* RuIrCuAl in P4mm, silver incorporated on the copper sublattice (Ag_Cu), 1 of 8 replaced: r2SCAN+SOC energy of substitution 1.23 eV
* Gd2Ge2O7 (gadolinium pyrogermanate) in P1, gallium incorporated on the germanium sublattice (Ga_Ge) (site 4 of 4), 1 of 8 replaced: PBEsol energy of substitution 1.80 eV
* Hf2CSn in R-3m, vanadium incorporated on the hafnium sublattice, 1 of 14 replaced: r2SCAN energy of substitution 1.24 eV
* Fe7Co in Pmmm, gold incorporated on the cobalt sublattice (Au_Co), 1 of 4 replaced: r2SCAN (remark: doubtful: it includes the strain energy of another functional's geometry) energy of substitution 0.66 eV